With r2SCAN, we obtain for the hafnium tantalum carbide Hf₂Ta₇C₆ [No. 1] a density of states within about 0.4 eV of the Fermi energy of 0.265 states/eV per atom.

Calculations on ordered NbGa₀.₇₅Al₀.₂₅ [No. 25] with optB86b-vdW (remark: doubtful: it includes the strain energy of another functional's geometry) yield an E_form of -0.34 eV per atom.

Calculations on Ru₄Pd₄Ni intermetallic [No. 139] (under uniaxial strain of +2% in the [001] direction) with MACE-MPA-0 (machine-learned potential) yield a volume of 14.4 Å³ per atom.

Calculations on ordered SrTe₀.₇₅S₀.₂₅ [No. 221] (under uniaxial strain of +2% in the [001] direction) with LDA yield an E(ε) − E(0) of 3.436 meV atom⁻¹ and a uniaxial normal stress (compression negative) of 1.784 GPa.

Calculations on rocksalt CoO ((110)-plane biaxial strain: +1.6%) with LAK (remark: not the ground state) yield a density of states within about 0.2 eV of the Fermi energy of 1.600 states/eV per atom, a mean Fermi velocity ⟨vF⟩ of 1.015 10⁵ m/s, an electron spin polarization in an energy window around EF of -99.74 % and a largest single-site spin moment (m_max) of 2.701 Bohr magnetons. Measurements on unstrained CoO (NaCl type, Fm-3m) find an ordered moment of 3.8 μB (for Co, extrapolated to 0 K).

Calculations on PbSnSeTe [Pmm2] with r2SCAN yield a maximum first-shell bond length around lead of 3.279 Å.

With PBEsol, we obtain for KH₂PO₃Se [No. 8] a conduction-band effective mass of 0.43 m_0.

With HISS, we obtain for the scandium germanide ScGe₂ [No. 63] ((001)-plane biaxial strain: -0.8%) a volume of 17.9 Å³ per atom.

Calculations on the barium cadmium oxide Ba₄CdO₅ [No. 87] (lattice fixed to that of Ba₄SrO₅) with HSE06 (remark: doubtful) yield a hole effective mass mh* harmonically averaged over directions of 2.410 m_0.

With PBEsol+DMFT, we obtain for Mg3Y4Fe2 [P2/m] a largest lasting magnetic moment of any d shell in the paramagnetic regime of 1.207 Bohr magnetons, a largest instantaneous d-shell magnetic moment of 2.061 Bohr magnetons and a m*/m_band of 2.021.

Calculations on the bismuth aluminum chloride BiAlCl₆ [No. 148] with HSE06+BSE yield a binding energy of the first direct exciton of 0.705 eV, a lowest optically allowed excitonic transition energy of 3.740 eV, a threshold energy for strong absorption (10 per micrometer) of 3.608 eV, a power reflection coefficient at 589 nm of 15.11 % and a real refractive index (589 nm) of 2.272.

With SevenNet-l3i5 (machine-learned potential), we obtain for CuCoCl3I [P1] a Voigt–Reuss–Hill shear modulus of 2.97 GPa, a polycrystalline Young's modulus (Hill) of 7.42 GPa, a Poisson's ratio (Hill) of 0.247, a polycrystalline longitudinal sound velocity of 1.654 km/s, an isotropic aggregate VS of 0.958 km/s and a Debye temperature from elastic constants of 101.4 K.

Calculations on SbB₄N₅ [No. 82] with SevenNet-l3i5 (machine-learned potential) yield a lowest zone-center optical phonon frequency (negative if imaginary) of 234.2 cm⁻¹.

With PBEsol, we obtain for Ca4FeNi2C5 [C2/m] (+3% biaxial strain in the (001) plane) (remark: not the ground state) a density of states within about 0.4 eV of the Fermi energy of 0.416 states/eV per atom, an electron spin polarization in an energy window around EF of -50.59 %, a largest single-site spin moment (m_max) of 1.874 Bohr magnetons and an avg. in-plane stress (+ = tension) of 2.840 GPa.

With r²SCAN+SOC, we obtain for Nb8Pt [Fmmm] a volume of 17.6 Å³ per atom.

Calculations on C₈H₈N₂O₂ [No. 15] (at 3 GPa) with r²SCAN+D3(BJ) (remark: doubtful) yield a hole effective mass mh* harmonically averaged over directions of 2.519 m_0.